amorphous InGaO_x (In/Ga = 1/2), O atom (bonded to 2 In and 2 Ga at 1.85 to 2.63 Å), pristine structure from quench run 6
functional: r2SCAN with semicore states
remark: such values missed their lab check; a learned potential made the glass
quadrupole coupling C_Q of ¹⁷O: 3.93 MHz

amorphous GaZnO_x (Ga/Zn = 2/1), O atom (bonded to 3 Ga at 1.87 to 1.92 Å) (the higher in coupling of 2 such), pristine structure from quench run 7
functional: LAK on r2SCAN geometries
remark: such values missed their lab check; a learned potential made the glass
quadrupole coupling C_Q of ¹⁷O: 5.51 MHz

amorphous InGaZnO_x (In/Ga/Zn molar ratio 3/2/1), O atom (bonded to 1 In, 1 Ga and 1 Zn; to 1 In, 2 Ga and 1 Zn without the defect; 2.69 Å from the defect) at interstitial H (charge +1; as a hydroxyl; nearest metals Ga at 2.5 Å, In at 2.6 Å, In at 2.7 Å, In at 2.8 Å and In at 2.8 Å)
functional: LAK on r2SCAN geometries
remark: such values missed their lab check; a learned potential made the glass; the sign means little, as η is near 1
quadrupole coupling C_Q of ¹⁷O: -3.38 MHz

amorphous InGaZnO<sub>4</sub> with a low mass density of 5.24 g cm⁻³, O atom (bonded to 1 In, 1 Ga and 1 Zn; 2.90 Å from the defect) at an O vacancy holding two H (charge 0; as two H on metals; the missing O was bonded to 1 In, 1 Ga and 1 Zn; nearest metals Ga at 1.7 Å, Zn at 2.0 Å, In at 2.6 Å, Zn at 3.0 Å and In at 3.6 Å)
functional: r²SCAN
remark: such values missed their lab check; a learned potential made the glass; includes a lasting rearrangement of the glass
quadrupole coupling C_Q of ¹⁷O: 5.41 MHz
field-gradient asymmetry η: 0.27

amorphous InGaZnO_x (In/Ga/Zn molar ratio 2/1/1), O atom (bonded to 2 In and 1 Ga; 3.34 Å from the defect) at an O vacancy (charge +2; the missing O was bonded to 1 In and 2 Ga; nearest metals Ga at 1.7 Å, Ga at 2.2 Å, In at 2.3 Å, Zn at 3.1 Å and In at 3.3 Å)
functional: HSE06 on r2SCAN geometries
remark: such values missed their lab check; a learned potential made the glass; includes a lasting rearrangement of the glass
quadrupole coupling C_Q of ¹⁷O: 5.65 MHz

amorphous InZnO_x (In/Zn = 1/2), O atom (bonded to 1 In and 3 Zn; to 1 In and 2 Zn without the defect; 3.61 Å from the defect) at an O vacancy with two H 4.1 and 4.2 Å away (charge 0; as two H on metals; the missing O was bonded to 4 In; the metals nearest to the vacant site are In at 2.3 Å, In at 2.6 Å, In at 2.6 Å, In at 2.8 Å and Zn at 3.0 Å)
functional: LAK on r2SCAN geometries
remark: such values missed their lab check; a learned potential made the glass
quadrupole coupling C_Q of ¹⁷O: -1.21 MHz

amorphous GaZnO_x (Ga/Zn = 1/1), O atom (bonded to 2 Ga and 1 Zn; to 2 Ga and 2 Zn without the defect; 3.58 Å from the defect) at interstitial H (charge -1; as a hydroxyl; nearest metals Zn at 2.4 Å, Zn at 2.5 Å, Ga at 2.6 Å, Zn at 2.7 Å and Ga at 2.9 Å)
functional: LAK on r2SCAN geometries
remark: such values missed their lab check; a learned potential made the glass; metals trap two of the electrons
quadrupole coupling C_Q of ¹⁷O: 3.81 MHz

amorphous GaZnO_x (Ga/Zn = 1/2), O atom (bonded to 1 Ga and 3 Zn at 1.87 to 2.06 Å), pristine structure from quench run 4
functional: LAK on r2SCAN geometries
remark: such values missed their lab check; a learned potential made the glass
quadrupole coupling C_Q of ¹⁷O: -2.22 MHz

amorphous InGaZnO_x (In/Ga/Zn molar ratio 4/1/1), O atom (bonded to 2 In and 1 Ga at 1.91 to 2.13 Å), pristine structure from quench run 5
functional: r2SCAN with semicore states
remark: such values missed their lab check; a learned potential made the glass
quadrupole coupling C_Q of ¹⁷O: 5.29 MHz

amorphous GaZnO_x (Ga/Zn = 5/1), O atom (bonded to 3 Ga and 1 Zn; 3.89 Å from the defect) at interstitial H (charge -1; as H on metal; nearest metals Ga at 1.5 Å, Ga at 2.7 Å, Ga at 2.8 Å, Ga at 3.2 Å and Zn at 3.4 Å)
functional: LAK on r2SCAN geometries
remark: such values missed their lab check; a learned potential made the glass; usually not the lowest form at this charge; the sign means little, as η is near 1
quadrupole coupling C_Q of ¹⁷O: 2.33 MHz

amorphous InZnO_x (In/Zn = 1/3), O atom (bonded to 4 Zn; 1.59 Å from the defect) at interstitial H (charge -1; as a hydroxyl; nearest metals Zn at 2.2 Å, Zn at 2.4 Å, Zn at 2.5 Å, Zn at 2.5 Å and Zn at 2.6 Å)
functional: LAK on r2SCAN geometries
remark: such values missed their lab check; a learned potential made the glass; it may ionize in a larger cell; metals trap two of the electrons, and in HSE06 such forms are almost never as stable as charge +1
quadrupole coupling C_Q of ¹⁷O: -1.18 MHz

amorphous In-Zn oxide (In:Zn = 1:5), O atom (bonded to 3 In and 1 Zn; 3.20 Å from the defect) at an O vacancy (charge 0; the missing O was bonded to 1 In and 3 Zn; nearest metals Zn at 1.7 Å, Zn at 1.7 Å, Zn at 1.7 Å, In at 2.5 Å and In at 3.4 Å)
functional: HSE06 on r2SCAN geometries
remark: such values missed their lab check; a learned potential made the glass
quadrupole coupling C_Q of ¹⁷O: 3.18 MHz

amorphous InGaZnO_x (In/Ga/Zn molar ratio 5/1/6), O atom (bonded to 2 In and 2 Zn; 2.83 Å from the defect) at interstitial H (charge -1; as H on metal; nearest metals Zn at 1.7 Å, Zn at 1.8 Å, Zn at 2.9 Å, Zn at 2.9 Å and In at 3.1 Å)
functional: LAK on r2SCAN geometries
remark: such values missed their lab check; a learned potential made the glass; usually not the lowest form at this charge
quadrupole coupling C_Q of ¹⁷O: -3.53 MHz

amorphous In-Ga-Zn oxide (In:Ga:Zn = 1:2:1), O atom (bonded to 2 Ga and 1 Zn; 3.13 Å from the defect) at an O vacancy (charge +2; the missing O was bonded to 2 In and 1 Ga; nearest metals Ga at 2.4 Å, In at 2.4 Å, In at 2.4 Å, Zn at 3.0 Å and In at 3.6 Å)
functional: LAK on r2SCAN geometries
remark: such values missed their lab check; a learned potential made the glass
quadrupole coupling C_Q of ¹⁷O: -4.54 MHz

amorphous InGaZnO_x (In/Ga/Zn molar ratio 1/4/1), O atom (bonded to 2 Ga and 2 Zn; 3.67 Å from the defect) at an O vacancy (charge 0; the missing O was bonded to 3 Ga and 1 Zn; nearest metals Ga at 1.4 Å, Ga at 1.8 Å, Ga at 2.4 Å, Zn at 2.5 Å and Ga at 3.7 Å)
functional: LAK on r2SCAN geometries
remark: such values missed their lab check; a learned potential made the glass
quadrupole coupling C_Q of ¹⁷O: -2.22 MHz

amorphous InGaO_x (In/Ga = 2/1), O atom (bonded to 3 In and 1 Ga; 3.33 Å from the defect) at interstitial H (charge -1; as H on metal; nearest metals Ga at 1.7 Å, In at 1.9 Å, Ga at 3.0 Å, In at 3.2 Å and In at 3.4 Å)
functional: r²SCAN
remark: such values missed their lab check; a learned potential made the glass; the structure isn't a minimum in HSE06; usually not the lowest form at this charge
quadrupole coupling C_Q of ¹⁷O: -1.92 MHz
field-gradient asymmetry η: 0.89